Computed values

| Compound | System | Method | E_surf [J/m²] | observed |
|---|---|---|---|---|
| Rh2O3(II)-type Fe₂O₃ | (1 0 0) facet, d_slab = 10.3 Å | rigid-ion Morse (force field) | 3.47 | Fe2O3 (R-3c): mean surface energy 1.357 J/m² |